Computed values

## InAlPAs (P3m1, No. 156), uniaxial strain ε = +3% along [11-20]
PBE results
energy relative to the unstrained cell: 5.904 meV/atom
uniaxial stress, positive in tension: 2.515 GPa

## ScNiZn2 (Fm-3m, No. 225)
PBEsol results
elastic constant C44: 69.48 GPa
Poisson's ratio (Hill average): 0.390

## GeSi5N8 (I-4), at 8 GPa
MACE-MPA-0 (machine-learned potential) results
volume: 9.7 Å³/atom

## PbSrTi2O6 (P4/mmm, No. 123), under 10 GPa
PBE results
computed band gap: 1.50 eV
experiment: Pb0.5Sr0.5TiO3 (alloy): optical gap = 3.55 eV (film)